First-principles data

We ran PBEsol on HSE06 geometries on Tc on Al's site in α-Al2O3 [R-3c] (charge +1, spin 3/2, about C3 symmetry, nucleus: Tc with 6 O at 1.96 to 2.00 Å, part of the defect and with the most spin) (remark: transition-metal guests' couplings missed their lab check; the orbital term is left out, and may be large) and found that its A_iso(⁹⁹Tc) is -235 MHz and its technetium-99 anisotropic hyperfine coupling b (A∥ = a + 2b) is 1.87 MHz.